First-principles data

TASK run on interstitial H near the SiO2/Ge(001) interface, 2.4 Å from interface 2 in a-SiO2, bonded to 1 O for q = +1 and to 1 H for q = -1 (remark: one site in one model; one charge is only metastable; the defect moves or rebonds away from this site; its depth differs with its charge; the same calculation in HSE06 missed its lab check) finished: (+1/0) charge transition level above the Ge VBM = -0.33 eV, (+1/-1) charge transition level above the Ge VBM = -0.28 eV
HSE06 run on interstitial H near the HfO2/Ge(001) interface, 1.2 Å into the Ge from interface 2, the lower (001) face of Ge against HfO2, bonded to 1 O at charge +1, bonded to 1 O at charge -1 (remark: one site in one model; includes a wider rearrangement of the stack; the H stays a proton, with its electrons on the stack's own atoms; its depth differs with its charge; this method missed its lab check) finished: (+1/-1) charge transition level above the Ge VBM = 0.60 eV, energy from the +1/-1 defect level up to the conduction band minimum of germanium = 0.07 eV, thermodynamic charge-state transition energy (+1/-1) measured from the valence band top of amorphous HfO2 = 2.40 eV, E_c − E(+1/-1), amorphous HfO2 = 3.16 eV